Computed values

DFT-r2SCAN gives La₂NiH₆ in Fm3̄m a magnetic moment of 0.0 μB per atom. DFT-r2SCAN gives Rb₂LiYBr₆ elpasolite a formation energy of -2.0 eV per atom. G₀W₀@r2SCAN gives wolframite-type scandium orthotantalate a least direct gap by G0W0 from r2SCAN of 6.36 eV and an excess of the least direct gap over the band gap by G0W0 from r2SCAN of 0.00 eV. DFT-r2SCAN gives 2H-LiTaS2 in P63/mmc (remark: without LO-TO splitting) a highest zone-center phonon of 465 cm⁻¹. DD-RSH-CAM with spin-orbit coupling predicts that Cs₄BaI₆ in I4/mmm has a computed excess of the least direct gap over the band gap by DD-RSH-CAM of 0.02 eV. DFT-r2SCAN gives NaH3F4 in R32 a largest coupling of a longitudinal thickness vibration of 1.8 %, a largest longitudinal piezoelectric strain coefficient of 11.6 pC/N, a largest longitudinal piezoelectric stress coefficient of 0.15 C/m², a largest longitudinal piezoelectric voltage coefficient of 280.0 mV m/N, a hydrostatic piezoelectric coefficient of 0.0 pC/N and a largest piezoelectric shear coefficient of 23.8 pC/N. GW (G₀W₀@r2SCAN) gives ordered In₀.₅Al₀.₅Sb in P4̄m2 (start: r²SCAN) a computed band gap of 1.4 eV. DFT-r2SCAN gives Zr₂AlB₂ in P6̄m2 a volume of 15 Å³ per atom. DD-r2SCANH gives Ni2P3S in P-1 a computed band gap of 0.7 eV. DFT-r2SCAN gives LiMgF3 in R-3 a computed band gap of 8.7 eV. DFT-r2SCAN gives ordered MgIn₀.₅Ga₀.₅ in P4/mmm a density of 4.69 g/cm³, an energy above competing phases of 20 meV/atom, a cohesive energy of 2.30 eV/atom and a states at Fermi level of 0.36 per eV per atom. DFT-r2SCAN gives Rb₂Li₂ZrTe₄ in C2/m a magnetic moment of 0.0 μB per atom.